First-principles data

At the DD-PBE0 on HSE06 geometries level, Pb on Zn's site in wurtzite ZnO in P63mc (charge +1, spin 1/2, about C3v symmetry, nucleus: Pb with 4 O at 2.17 to 2.19 Å, part of the defect and with the most spin) (remark: the isotropic part lacks core polarization) shows an a_iso for ²⁰⁷Pb of 26230 MHz and an anisotropic ²⁰⁷Pb hyperfine constant b (A∥ = a + 2b) of 2.56 MHz.